Calculated properties

| Formula | Symmetry | Functional | Compression modulus [GPa] |
|---|---|---|---|
| HfTiSe4 | P21/m | MACE-MPA-0 (machine-learned potential) | 49 |
| SnGe4Te5 | Cm, #8 | MACE-MPA-0 (machine-learned potential) | 29 |
| TaW3 | Ama2, #40 | PET-OMat-S (machine-learned potential) | 257 |
| Cd3Zn3S5Se | P3m1 | PET-OMat-S (machine-learned potential) | 57 |